| Compound | Space group | Case | Theory | Frequency of the lowest Γ-point optical mode (negative values denote imaginary frequencies) [cm^-1] |
|---|---|---|---|---|
| zinc germanium nitride (ZnGeN2) | R3m, #160 | at 15 GPa | PBEsol | 109.9 |
| Cu3In2AlO6 | C2/m, #12 | - | SevenNet-0 (machine-learned potential) | 69.25 |
| Na3As | Fm-3m | - | r2SCAN | 93.90 |
| CuBe2As2 | P-3m1 | - | LDA | 115.4 |
| MgZnSe2 | P3m1 | - | PBE | 37.63 |
| B1 silver fluoride | - | -1.2% strain applied along the [001] axis | PET-MAD-S 1.6 (machine-learned potential) | 193.4 |
| InGaAl2S6 | Cm, #8 | - | MACE-MPA-0 (machine-learned potential) | 56.86 |
| IrInBi | F-43m, #216 | - | LDA | 124.8 |